Computed values

We ran r²SCAN on an O atom (bonded to 2 In and 1 Ga; 3.66 Å from the defect) at an O vacancy holding two H (charge +2; as one H on metal and a hydroxyl; the missing O was bonded to 2 In and 1 Zn; nearest metals In at 2.1 Å, Zn at 2.1 Å, In at 2.2 Å, Ga at 2.9 Å and Zn at 3.4 Å) in melt-quenched amorphous InGaZnO₄ (quench rate 3 K/ps) (remark: such values missed their lab check; a learned potential made the glass) and found that its electric quadrupole coupling constant C_Q of the O-17 nucleus is 5.39 MHz and its EFG asymmetry parameter η is 0.41.

When a Ga atom (neighbours O at 1.82, 1.84, 1.89 and 2.02 Å; nearest metal Ga at 2.77 Å; 2.45 Å from the defect) at an O vacancy (charge +2; the missing O was bonded to 3 Ga; nearest metals Ga at 2.4 Å, Ga at 2.4 Å, Ga at 3.0 Å, Ga at 3.2 Å and Ga at 3.5 Å) in amorphous Ga2O3 is calculated with HSE06 on r2SCAN geometries (remark: such values missed their lab check; a learned potential made the glass; includes a lasting rearrangement of the glass), the ⁷¹Ga NMR quadrupolar coupling parameter C_Q is 50.6 MHz and the EFG asymmetry parameter η is 0.50.

When an O atom (neighbours Ga at 1.82 Å (which has 4 O), Zn at 1.97 Å (4 O), In at 2.15 Å (6 O); 2.62 Å from the defect) at an O vacancy holding one H (charge -1; as H on metal; the missing O was bonded to 1 In, 1 Ga and 1 Zn; nearest metals In at 2.0 Å, Zn at 2.1 Å, Ga at 2.6 Å, Ga at 3.2 Å and Zn at 3.5 Å) in a-In–Ga–Zn–O with cation ratio In:Ga:Zn = 1:2:1 is calculated with HSE06 on r2SCAN geometries (remark: such values missed their lab check; a learned potential made the glass; metals trap two of the electrons, and in HSE06 such forms are almost never as stable as charge +1; includes a lasting rearrangement of the glass; the sign means little, as η is near 1), the electric quadrupole coupling constant C_Q of the O-17 nucleus is -3.90 MHz and the EFG asymmetry parameter η is 0.99.

When the reactant complex of the gas-phase ligand exchange MoO2Cl2 + SiH3N(CH3)2 → MoO2(N(CH3)2)Cl + SiH3Cl (singlet) is calculated with PBE0-D3(BJ)//ωB97X-D3(BJ) (remark: not checked against measurements), the H(298 K) − ΣH(free reactants, 298 K) is -57.9 kJ mol⁻¹.

When the reaction Ni(CH2CHCH2)(Cp)* → Ni(Cp)* + CH2CHCH2* on Ni/Si-terminated NiSi(111) is calculated with optB88-vdW//rev-vdW-DF2 (remark: this method puts whole depositions too far uphill), the reaction energy with each species adsorbed separately is -2.53 eV.

We ran one-shot HSE06 on r2SCAN+rVV10 orbitals and geometries on an unsupported 8-cation-layer (101) slab cleaved from ferroelectric o-Hf₀.₅Zr₀.₅O₂ (Pca21) (polar axis c, Hf and Zr in alternate planes, with 3 × (O replaced by NH) on each face per 37 Å² cell) (remark: not checked against measurements; it may have no barrier to the lower form; sensitive to the arrangement of H; only metastable) and found that its ΔIP vs. bare film (bulk VBM reference, mean of both surfaces) is -0.63 eV.

We ran detailed balance with unit sticking on r2SCAN+rVV10//rev-vdW-DF2 on AlH(N(CH3)2)2 adsorbed on Al-terminated Al3Ta(110) (remark: the same calculation in rev-vdW-DF2 missed its lab check on binding energies) and found that its base-10 logarithm of the desorption rate constant in s⁻¹ at 200 °C is -14.6, its base-10 logarithm of the desorption rate constant in s⁻¹ at 300 °C is -8.7 and its base-10 logarithm of the desorption rate constant in s⁻¹ at 400 °C is -4.5.

We ran r2SCAN+rVV10 on a free-standing ZrO₂ slab (parent phase: antipolar orthorhombic Pbca, orientation: (100), cation layers: 6) (indexed on a 10.1 × 5.3 × 5.1 Å cell, at -1.5% biaxial strain, bare) (remark: not checked against measurements; the k-mesh can miss a band edge) and found that its depth of the bulk conduction band minimum below the mean vacuum level of the two faces is 3.27 eV.

We ran optB88-vdW//r2SCAN+rVV10 on the reaction RuEt(CO)2* + H2 → RuH(CO)2* + C2H6 (with further changes of bonds) on Si(100)-(2×1), with one H on each dimer atom, carrying the product of Si-H* + RuCpEt(CO)2 → Si-RuEt(CO)2* + CpH (1.18 nm² cell) (remark: not checked against measurements; a lower path may exist; includes a rearrangement of the surface) and found that its activation energy from the adsorbed state is 0.82 eV.

When the Ruddlesden-Popper phase Ba₂HfO₄ ((001) film at -2% biaxial strain, space group I4/mmm, the ideal Ruddlesden-Popper cell's axes a ≤ b) is calculated with LDA (remark: the same calculation in PBEsol on the r2SCAN+rVV10 structure missed its lab check), the high-frequency dielectric constant along a is 4.47, the relative permittivity at optical frequencies for E ∥ b is 4.47 and the optical-frequency dielectric constant for E ∥ c is 4.54.

When Si3Ge (P-4m2) with Te on 12.5% of the Ge sites (1.5×10²¹ cm⁻³) (ordered alloy, periodic array of neutral dopants, at the undoped r2SCAN lattice, no spin-orbit coupling) is calculated with r²SCAN (remark: not checked against measurements), the root-mean-square matrix element for electron scattering by dopants, multiplied by the cell volume, at wavevector transfer 1.14 Å⁻¹ and 0.20 eV from the band edge is 160 eV Å³.

We ran B3LYP-D4/C-PCM on the second transition state in the aqueous cleavage of the Si-Si bond of Si(OH)3-SiH3 (a cluster model of silicon) by HF (6 further explicit waters, etchant at 1 mol/L, associative path; at this point: Si-Si breaks and H transfer) and found that its d(Si–Si) for the bond to the leaving group is 3.239 Å and its imaginary frequency magnitude is 128 cm⁻¹.

We ran r2SCAN+rVV10 on BuOH adsorbed on bare β-Mo2N(001) (coverage 0.69 per nm², intact) (remark: the surface is metastable, as it has a lower form) and found that its Bader net charge on the adsorbed molecule or its fragments is -0.05 e and its work function change upon adsorption is -0.68 eV.

We ran B2GP-PLYP-D3(BJ)//ωB97X-D3(BJ) on the gas-phase dissociation TiClBr2 → TiBr2 + Cl (remark: not checked against measurements) and found that its bond strength (BDE, 0 K) is 4.44 eV.

When a surface O atom (bonded to Si, and to Si of the adsorbate; 0.5 Å below the adsorbate-free surface's top heavy atom) beside the adsorbed product of the step O-H* + Si(nPr)(OMe)3 → O-Si(nPr)(OMe)2* + MeOH on amorphous SiO2 with 4.1 OH per nm² (coverage 0.69 per nm²) is calculated with r2SCAN ΔSCF on r2SCAN+rVV10 geometries (remark: its lab check passed, but had no case like this; one small patch, and a learned potential made the glass; the surface is metastable, as it has a lower form; the product may have lower forms), the O 1s BE (vs. E_vac of the adsorbate-free surface, one-point calibration to experiment) is 538.29 eV, the O 1s chemical shift referenced to the substrate's own O 1s line is 0.09 eV, the O 1s CLS in the initial-state approximation, relative to the substrate peak is 0.05 eV and the final-state contribution to the O 1s core-level shift relative to the substrate peak is 0.04 eV.

We ran detailed balance with unit sticking on r2SCAN+rVV10//rev-vdW-DF2 on BH₃* on Mo(321) (remark: the same calculation in rev-vdW-DF2 missed its lab check on binding energies) and found that its base-10 logarithm of the desorption rate constant in s⁻¹ at 200 °C is -16.8, its base-10 logarithm of the desorption rate constant in s⁻¹ at 300 °C is -11.0 and its base-10 logarithm of the desorption rate constant in s⁻¹ at 400 °C is -6.9.